Simulation summary

ωB97M-V/SMD//B3LYP-D4 with no outer waters gives [Sr(C3H2O4)(H2O)6] in aqueous solution (square antiprismatic, singlet, ligand bound by 2 carboxyl O; ligand, in any protonation state: malonate) a Wiberg bond order from Sr to the ligand's carboxyl O of 0.06 and a Wiberg bond order from Sr to water of 0.05.